First-principles data

[DFT (r2SCAN)] V3N [P6322]: ρ = 6.098 g/cc, average nearest-neighbor distance ⟨dNN⟩ = 1.958 angstrom, lattice parameter a = 4.802 angstrom, unit-cell edge length c = 4.550 angstrom, average nearest-neighbor distance at the 2-coordinate V site = 1.958 angstrom; vs observed: V3N (phase not stated): density = 5.987 g/cm³ (X-ray density)
[DFT (r2SCAN)] PdCuSc2 [Fm-3m]: ρ = 6.151 g/cc, average nearest-neighbor distance ⟨dNN⟩ = 2.835 angstrom, lattice parameter a = 6.547 angstrom, average nearest-neighbor distance at the 8-coordinate Sc site = 2.835 angstrom
[r2SCAN+rVV10] Zr3Te2S2Se2 [Cm]: ρ = 5.173 g/cc, average nearest-neighbor distance ⟨dNN⟩ = 2.658 angstrom, lattice parameter a = 14.41 angstrom, length of lattice vector b = 3.796 angstrom, unit-cell edge length c = 9.214 angstrom, lattice angle β of the conventional cell = 107.0 degrees
[DFT (r2SCAN)] Ta3W2Nb [P4/mmm]: ρ = 16.14 g/cc, average nearest-neighbor distance ⟨dNN⟩ = 2.797 angstrom, lattice parameter a = 3.242 angstrom, unit-cell edge length c = 9.822 angstrom, average nearest-neighbor distance at the 8-coordinate Nb site = 2.865 angstrom